Simulation summary

* gamma-TiAl (space group P4/mmm, No. 123): GGA-PBEsol spin magnetic moment μS on the titanium atom 0.00 Bohr magnetons
* half-Heusler TiNiSb: BLYP spin magnetic moment μS on the titanium atom 0.00 Bohr magnetons
* orthorhombic TiPd martensite: r2SCAN+D4 spin magnetic moment μS on the titanium atom 0.70 Bohr magnetons
* B2 TiCo (space group Pm-3m): HSE06+D3 spin magnetic moment μS on the titanium atom 0.47 Bohr magnetons, spin magnetic moment μS on the cobalt atom 1.70 Bohr magnetons